{"compound": "NaTmMo2O8", "space_group": "I-4", "method": "r²SCAN shifted to the HSE06 gap", "long-wavelength refractive index": 2.11, "optical dielectric constant": 4.46, "refractive index at 589 nm": 2.17, "birefringence Δn at long wavelengths": 0.077, "optical birefringence at 589 nm": 0.084, "ν_d": 27}
{"compound": "tetragonal calcium titanium oxide", "method": "r²SCAN shifted to the HSE06 gap", "long-wavelength refractive index": 2.23, "optical dielectric constant": 4.97, "refractive index at 589 nm": 2.32, "birefringence Δn at long wavelengths": 0.005, "optical birefringence at 589 nm": 0.002, "ν_d": 19, "experimental value": "CaTiO3 (Pnma): electronic permittivity 6 (from n squared); CaTiO3 (perovskite, Pnma): size of the birefringence 0.017 (at 589 nm); CaTiO3 (perovskite, optically isometric): refractive index 2.38 (at 589 nm, stabilised by a few per cent calcium aluminate in solid solution)"}
{"compound": "Cl3Cs2Li", "space_group": "C2/c", "method": "r²SCAN+rVV10 shifted to the HSE06 gap", "long-wavelength refractive index": 1.61, "optical dielectric constant": 2.58, "refractive index at 589 nm": 1.62, "birefringence Δn at long wavelengths": 0.009, "optical birefringence at 589 nm": 0.009, "ν_d": 50}
{"compound": "Bi2CeCs2S6", "space_group": "C2/m", "method": "r²SCAN+rVV10 shifted to the HSE06 gap", "long-wavelength refractive index": 2.45, "optical dielectric constant": 5.99, "refractive index at 589 nm": 2.67, "birefringence Δn at long wavelengths": 0.274, "optical birefringence at 589 nm": 0.432, "lowest photon energy with direct absorption coefficient α_dir ≥ 1 μm⁻¹ [eV]": 2.41}
{"compound": "Bi2K4Zn", "space_group": "C2221", "method": "r²SCAN+rVV10 shifted to the HSE06 gap", "long-wavelength refractive index": 2.70, "optical dielectric constant": 7.29, "refractive index at 589 nm": 3.68, "birefringence Δn at long wavelengths": 0.720, "optical birefringence at 589 nm": 1.941, "lowest photon energy with direct absorption coefficient α_dir ≥ 1 μm⁻¹ [eV]": 1.50}
{"compound": "BaNd2PtO5", "space_group": "P4/mbm", "method": "r²SCAN shifted to the HSE06 gap", "long-wavelength refractive index": 2.22, "optical dielectric constant": 4.92, "refractive index at 589 nm": 2.28, "birefringence Δn at long wavelengths": 0.034, "optical birefringence at 589 nm": 0.042, "ν_d": 25}
{"compound": "Hf3Na2O8Pb", "space_group": "R3m", "method": "r²SCAN shifted to the HSE06 gap + SOC", "long-wavelength refractive index": 1.95, "optical dielectric constant": 3.79, "refractive index at 589 nm": 1.99, "birefringence Δn at long wavelengths": 0.111, "optical birefringence at 589 nm": 0.119, "ν_d": 29}
{"compound": "Br6K2RuTl", "space_group": "P-1", "method": "r²SCAN+rVV10 shifted to the HSE06 gap", "long-wavelength refractive index": 2.05, "optical dielectric constant": 4.21, "refractive index at 589 nm": 2.18, "birefringence Δn at long wavelengths": 0.066, "optical birefringence at 589 nm": 0.322, "lowest photon energy with direct absorption coefficient α_dir ≥ 1 μm⁻¹ [eV]": 1.98}
{"compound": "CeRbSe4", "space_group": "P4/nbm", "method": "r²SCAN+rVV10 shifted to the HSE06 gap", "long-wavelength refractive index": 2.44, "optical dielectric constant": 5.94, "refractive index at 589 nm": 2.78, "birefringence Δn at long wavelengths": 0.453, "optical birefringence at 589 nm": 0.709, "lowest photon energy with direct absorption coefficient α_dir ≥ 1 μm⁻¹ [eV]": 2.20}
{"compound": "Al2Au2S3Se", "space_group": "C2", "method": "r²SCAN shifted to the HSE06 gap", "long-wavelength refractive index": 2.53, "optical dielectric constant": 6.42, "refractive index at 589 nm": 2.69, "birefringence Δn at long wavelengths": 0.061, "optical birefringence at 589 nm": 0.073, "ν_d": 12}
{"compound": "O8P2Rb2Zr", "space_group": "P-3", "method": "r²SCAN shifted to the HSE06 gap", "long-wavelength refractive index": 1.59, "optical dielectric constant": 2.53, "refractive index at 589 nm": 1.61, "birefringence Δn at long wavelengths": 0.006, "optical birefringence at 589 nm": 0.007, "ν_d": 53}
{"compound": "Br5ClCs2Mo", "space_group": "Fmm2", "method": "r²SCAN+U+rVV10 shifted to the HSE06 gap", "long-wavelength refractive index": 2.03, "optical dielectric constant": 4.14, "refractive index at 589 nm": 2.13, "birefringence Δn at long wavelengths": 0.146, "optical birefringence at 589 nm": 0.222, "lowest photon energy with direct absorption coefficient α_dir ≥ 1 μm⁻¹ [eV]": 1.67}
{"compound": "AlBiSe5Sr2", "space_group": "Cmc21", "method": "r²SCAN+rVV10 shifted to the HSE06 gap", "long-wavelength refractive index": 2.71, "optical dielectric constant": 7.34, "refractive index at 589 nm": 3.00, "birefringence Δn at long wavelengths": 0.054, "optical birefringence at 589 nm": 0.084, "lowest photon energy with direct absorption coefficient α_dir ≥ 1 μm⁻¹ [eV]": 2.59}
{"compound": "C11H14N3O5P", "space_group": "P-1", "method": "r²SCAN+rVV10 shifted to the HSE06 gap", "long-wavelength refractive index": 1.68, "optical dielectric constant": 2.82, "refractive index at 589 nm": 1.71, "birefringence Δn at long wavelengths": 0.257, "optical birefringence at 589 nm": 0.284, "ν_d": 35}
{"compound": "Au6Cs3RbS5", "space_group": "P31m", "method": "r²SCAN+rVV10 shifted to the HSE06 gap", "long-wavelength refractive index": 2.19, "optical dielectric constant": 4.81, "refractive index at 589 nm": 2.30, "birefringence Δn at long wavelengths": 0.177, "optical birefringence at 589 nm": 0.212, "ν_d": 14}
{"compound": "Cu2F2SSr2Te", "space_group": "P4mm", "method": "r²SCAN shifted to the HSE06 gap", "long-wavelength refractive index": 2.36, "optical dielectric constant": 5.58, "refractive index at 589 nm": 2.53, "birefringence Δn at long wavelengths": 0.118, "optical birefringence at 589 nm": 0.191, "lowest photon energy with direct absorption coefficient α_dir ≥ 1 μm⁻¹ [eV]": 2.38}
{"compound": "Ba4O8SbY", "space_group": "Cmmm", "method": "r²SCAN shifted to the HSE06 gap", "long-wavelength refractive index": 1.91, "optical dielectric constant": 3.65, "refractive index at 589 nm": 1.94, "birefringence Δn at long wavelengths": 0.036, "optical birefringence at 589 nm": 0.038, "ν_d": 41}
{"compound": "Ba2GeO10Si3", "space_group": "P21", "method": "r²SCAN shifted to the HSE06 gap", "long-wavelength refractive index": 1.63, "optical dielectric constant": 2.64, "refractive index at 589 nm": 1.64, "birefringence Δn at long wavelengths": 0.032, "optical birefringence at 589 nm": 0.033, "ν_d": 65}
{"compound": "C30H22N6", "space_group": "P-1", "method": "r²SCAN+rVV10 shifted to the HSE06 gap", "long-wavelength refractive index": 1.88, "optical dielectric constant": 3.54, "refractive index at 589 nm": 1.88, "birefringence Δn at long wavelengths": 0.331, "optical birefringence at 589 nm": 0.398, "lowest photon energy with direct absorption coefficient α_dir ≥ 1 μm⁻¹ [eV]": 1.63}
{"compound": "Ca2P2Zn", "space_group": "P21/c", "method": "r²SCAN shifted to the HSE06 gap", "long-wavelength refractive index": 2.90, "optical dielectric constant": 8.41, "refractive index at 589 nm": 3.36, "birefringence Δn at long wavelengths": 0.063, "optical birefringence at 589 nm": 0.095, "lowest photon energy with direct absorption coefficient α_dir ≥ 1 μm⁻¹ [eV]": 2.35}
{"compound": "Ba2LaSe4Tl", "space_group": "P2/m", "method": "r²SCAN+rVV10 shifted to the HSE06 gap", "long-wavelength refractive index": 2.48, "optical dielectric constant": 6.15, "refractive index at 589 nm": 2.71, "birefringence Δn at long wavelengths": 0.078, "optical birefringence at 589 nm": 0.137, "lowest photon energy with direct absorption coefficient α_dir ≥ 1 μm⁻¹ [eV]": 2.53}
{"compound": "CaK2Se4U", "space_group": "P2/m", "method": "r²SCAN+rVV10 shifted to the HSE06 gap", "long-wavelength refractive index": 2.13, "optical dielectric constant": 4.54, "refractive index at 589 nm": 2.23, "birefringence Δn at long wavelengths": 0.147, "optical birefringence at 589 nm": 0.210, "lowest photon energy with direct absorption coefficient α_dir ≥ 1 μm⁻¹ [eV]": 2.81}
{"compound": "PbMgF4", "space_group": "Cmc21", "method": "r²SCAN shifted to the HSE06 gap + SOC", "long-wavelength refractive index": 1.68, "optical dielectric constant": 2.81, "refractive index at 589 nm": 1.70, "birefringence Δn at long wavelengths": 0.032, "optical birefringence at 589 nm": 0.034, "ν_d": 40}
{"compound": "AsNaO5Te", "space_group": "P-1", "method": "r²SCAN shifted to the HSE06 gap", "long-wavelength refractive index": 1.87, "optical dielectric constant": 3.50, "refractive index at 589 nm": 1.92, "birefringence Δn at long wavelengths": 0.145, "optical birefringence at 589 nm": 0.169, "ν_d": 28}
{"compound": "Rb3NpO4(OH)2·H2O", "space_group": "P21/c", "method": "r²SCAN shifted to the HSE06 gap + SOC", "long-wavelength refractive index": 1.70, "optical dielectric constant": 2.89, "refractive index at 589 nm": 1.73, "birefringence Δn at long wavelengths": 0.106, "optical birefringence at 589 nm": 0.114, "ν_d": 33}
{"compound": "GdO24Y15", "space_group": "C2", "method": "r²SCAN shifted to the HSE06 gap", "long-wavelength refractive index": 1.89, "optical dielectric constant": 3.57, "refractive index at 589 nm": 1.92, "birefringence Δn at long wavelengths": 0.000, "optical birefringence at 589 nm": 0.000, "ν_d": 44}
{"compound": "As2O16Rb4U3", "space_group": "P21/m", "method": "r²SCAN shifted to the HSE06 gap", "long-wavelength refractive index": 1.80, "optical dielectric constant": 3.22, "refractive index at 589 nm": 1.83, "birefringence Δn at long wavelengths": 0.057, "optical birefringence at 589 nm": 0.039, "ν_d": 27}
{"compound": "F6RbRhSr", "space_group": "Imma", "method": "r²SCAN shifted to the HSE06 gap", "long-wavelength refractive index": 1.55, "optical dielectric constant": 2.40, "refractive index at 589 nm": 1.57, "birefringence Δn at long wavelengths": 0.025, "optical birefringence at 589 nm": 0.046, "ν_d": 33}
{"compound": "AgAsO3", "space_group": "R-3", "method": "r²SCAN shifted to the HSE06 gap", "long-wavelength refractive index": 2.02, "optical dielectric constant": 4.09, "refractive index at 589 nm": 2.09, "birefringence Δn at long wavelengths": 0.027, "optical birefringence at 589 nm": 0.031, "lowest photon energy with direct absorption coefficient α_dir ≥ 1 μm⁻¹ [eV]": 2.96}
{"compound": "C8H12N2NiO4S2", "space_group": "P21", "method": "r²SCAN+rVV10 shifted to the HSE06 gap", "long-wavelength refractive index": 1.69, "optical dielectric constant": 2.85, "refractive index at 589 nm": 1.71, "birefringence Δn at long wavelengths": 0.108, "optical birefringence at 589 nm": 0.114, "ν_d": 48}
{"compound": "F8IrK3", "space_group": "I4/mmm", "method": "r²SCAN shifted to the HSE06 gap", "long-wavelength refractive index": 1.58, "optical dielectric constant": 2.51, "refractive index at 589 nm": 1.60, "birefringence Δn at long wavelengths": 0.002, "optical birefringence at 589 nm": 0.003, "ν_d": 40}
{"compound": "Na2O6Pd2Zn", "space_group": "C2/m", "method": "r²SCAN shifted to the HSE06 gap", "long-wavelength refractive index": 2.34, "optical dielectric constant": 5.48, "refractive index at 589 nm": 2.49, "birefringence Δn at long wavelengths": 0.359, "optical birefringence at 589 nm": 0.438, "ν_d": 11}